Computed values

formula	symmetry	system	method	remark	result
w-AlN	-	substitutional carbon on the nitrogen site neighboring substitutional oxygen on the nitrogen site, charge -1, spin 1/2, about Cs symmetry, nucleus: N with 4 Al at 1.86 to 1.91 Å, 1.9 Å from the atom with the most spin, mean of 2 alike	PBEsol on HSE06 geometries	this charge is never the stable one	isotropic ¹⁴N hyperfine coupling a 27.6 MHz; axial ¹⁴N hyperfine coupling b (A∥ = a + 2b) 1.46 MHz; quadrupole coupling eQVzz/h of ¹⁴N 0.36 MHz; net spin on the atom (in its Voronoi cell) 0.046 electrons
all-amorphous SiO₂-on-InGaZnO₄ stack	-	In atom (bonded to 4 O at 1.99 to 2.42 Å and 1 N at 2.17 Å; bonded to the added N; 0.5 Å into the amorphous SiO2 from the interface) at an O vacancy with added N (charge -1; at the interface) in a stack	HSE06 ΔSCF	atoms' shifts narrowly missed their lab check; one small model of the interface; includes a wider rearrangement of the stack	core-level In 3d binding-energy shift (relative to the same atom without the defect) -0.03 eV
diamond-structure Si (Fd-3m) in which V replaces 1.56% of the atoms (N_V = 7.7×10²⁰ cm⁻³)	-	periodically repeated neutral dopants, lattice constants fixed at the undoped r2SCAN values, no SOC	LAK on r2SCAN geometries	not checked against measurements	mean energy of the minority-spin V d level in the valence band (above the valence band edge) -0.52 eV; bottom of the minority-spin V d level in the valence band (above the valence band edge) -0.92 eV; top of the minority-spin V d level in the valence band (above the valence band edge) -0.260 eV; filling of the minority-spin V d level in the valence band 100 %; share on V of the minority-spin V d level in the valence band 30 %
the gas-phase ligand exchange SiH2Br2 + BH3 → SiH3Br + BH2Br	-	-	CCSD(T)//ωB97X-D3(BJ)	not checked against measurements	reaction enthalpy at 298 K -3.6 kJ/mol
parallel bilayer MoSi₂N₄ sliding AbBcBbA BcCaCcB → AbBcBbA CaAbAaC (sites lettered from the bottom, anions in capitals)	-	biaxial strain ε = -4%, site order: bottom to top, uppercase = anion	r2SCAN+rVV10	not checked against measurements	lattice constant (fixed at the lone layer's with this strain) 2.775 Å; change in the electrostatic potential step (vacuum above minus below) -163.0 mV; switchable 2D polarization (half the magnitude of the change in the vertical dipole per area) 0.722 pC/m; interlayer binding energy 27.04 meV/Å²; sliding barrier 9.23 meV per unit cell; sliding barrier per area 1.384 meV/Å²
the aqueous cleavage of the Ge-O bond of GeF3-OSiH3 (a cluster model of SiGe's oxide) by acid hydrolysis with H3O⁺	-	3 further explicit waters, etchant at 1 mol/L, associative path	LC-ωPBE-D3(BJ)/SMD//B3LYP-D4	this method missed its lab check; the change with temperature is unreliable	log10 of the Eyring rate per bond in s⁻¹ (80 °C, 1 mol/L of etchant) 3.8; log10 of the Eyring rate per bond in s⁻¹ (160 °C, 1 mol/L of etchant) 3.4
interstitial O near the SiO₂/4H-SiC interfaces on both polar faces (model 3)	-	Si-face 4H-SiC(0001)/SiO₂ interface 1, 5.6 Å on the 4H-SiC side, 1 C + 2 Si coordination for charge +2, 4 Si coordination for charge -2	HSE	one site in one model	net spin moment (charge state 0) 0.00 μB; length of the O atom's shortest bond, to C (charge state 0) 1.399 Å; intrinsic atomic orbital (IAO) charge of the O atom (charge state 0) -0.64 e
corundum (Al₂O₃)	-	substitutional gallium on the aluminum site neighboring the oxygen self-interstitial, charge -1, spin 1/2, about C1 symmetry, nucleus: O with 4 Al at 1.83 to 1.99 Å, 2.18 Å from the atom with the most spin	HSE	this charge is never the stable one	principal ¹⁷O hyperfine value (smallest in size) -20.0 MHz; principal ¹⁷O hyperfine value (middle in size) -20.1 MHz; principal ¹⁷O hyperfine value (largest in size) -41.1 MHz; core-polarization part of the isotropic ¹⁷O hyperfine coupling 5.22 MHz
shorted MIM capacitor with a wurtzite Al₀.₆₇Sc₀.₃₃N(0001) dielectric and Mo(110) electrodes	-	8 cation planes thick, ordered alloy with zigzag chains of the rarer cation, bcc Mo strained to fit the film, single domain, with Ti in place of the metal of the electrode's first plane at its top interface	TASK on r2SCAN+rVV10 geometries	not checked against measurements; an interface reacted	difference between the polarities in the two interfaces' mean electron barrier (polarized up minus down) 0.01 eV
amorphous oxide with a metal composition of In:Ga:Zn = 2:1:3	-	O atom (bonded to 3 In and 1 Zn; 2.75 Å from the defect) at interstitial H (charge -1; as H on metal; nearest metals In at 1.9 Å, In at 2.0 Å, In at 3.0 Å, Zn at 3.5 Å and Zn at 3.6 Å)	HSE06 on r2SCAN geometries	such values missed their lab check; a learned potential made the glass; usually not the lowest form at this charge; includes a lasting rearrangement of the glass; the sign means little, as η is near 1	quadrupole coupling C_Q of ¹⁷O -4.74 MHz
amorphous In-Ga-Zn oxide (In:Ga:Zn = 1:4:1)	-	Ga atom (neighbours O at 1.87, 1.87, 1.89, 2.00 and 2.26 Å; nearest metal Ga at 3.09 Å; 4.48 Å from the defect) at an O vacancy with one H 2.3 Å away (charge 0; as H on metal; the missing O was bonded to 1 In and 2 Ga; the metals nearest to the vacant site are Ga at 1.7 Å, Ga at 2.0 Å, In at 2.2 Å, Zn at 3.1 Å and Ga at 3.2 Å)	r²SCAN	a learned potential made the glass; this form is never the stable one in HSE06	net s spin on the atom (in its PAW sphere) 0.005 electrons; net p spin on the atom (in its PAW sphere) 0.003 electrons; net d spin on the atom (in its PAW sphere) 0.001 electrons
diamond-cubic Ge	-	substitutional ruthenium atom, at the measured lattice, charge -1, spin 1/2, about C3v symmetry, nucleus: Ru with 4 Ge at 2.34 to 2.37 Å, part of the defect and with the most spin	HSE	sensitive to the k-mesh	net spin on the atom (in its Voronoi cell) 0.427 electrons; net s spin on the atom (in its PAW sphere) 0.002 electrons; net p spin on the atom (in its PAW sphere) 0.023 electrons; net d spin on the atom (in its PAW sphere) 0.289 electrons; net f spin on the atom (in its PAW sphere) -0.001 electrons
MoSi2	I4/mmm	Nb migration by the interstitial mechanism	r²SCAN	-	magnetic moment of Nb (in the lowest state) 0 μB; relaxation volume (in the lowest state) 30.6 Å³; shortest Nb-Si distance (in the lowest state) 2.49 Å; shortest Nb-Mo distance (in the lowest state) 3.22 Å
monoclinic HfO₂	-	substitutional carbon on the oxygen site neighboring substitutional lutetium on the hafnium site, charge 0, spin 1/2, on the O site with 3 Hf at a mean 2.08 Å, about C1 symmetry, nucleus: C with 1 O at 1.47 Å and 2 Hf at 2.14 to 2.22 Å, part of the defect and with the most spin	HSE	-	isotropic ¹³C hyperfine coupling a 81.9 MHz; axial ¹³C hyperfine coupling b (A∥ = a + 2b) 64.7 MHz; net spin on the atom (in its Voronoi cell) 0.723 electrons; net s spin on the atom (in its PAW sphere) 0.024 electrons; net p spin on the atom (in its PAW sphere) 0.348 electrons
diffusive transport of beryllium in the bulk of rhodium	-	-	RPBE	the same calculation in r2SCAN missed its lab check	energy of the substitutional Be above the most stable state of Be there 0.00 eV; energy of the pair of substitutional Be and a vacancy on Rh sites above the most stable state of Be there 1.69 eV; energy of the Be interstitial or interstitialcy above the most stable state of Be there 1.21 eV
monoclinic ZrO₂	-	substitutional lanthanum on the zirconium site neighboring substitutional nitrogen on the oxygen site, charge +1, spin 1/2, on the O site with 3 Zr at a mean 2.09 Å, about C1 symmetry, nucleus: Zr with 7 O at 2.06 to 2.33 Å, 3.22 Å from the atom with the most spin	r2SCAN on HSE06 geometries	the isotropic part is numerically unsure by about 3 MHz; the isotropic part lacks core polarization; in a test radical the isotropic part was over 25% off the all-electron value	isotropic ⁹¹Zr hyperfine coupling a -12.9 MHz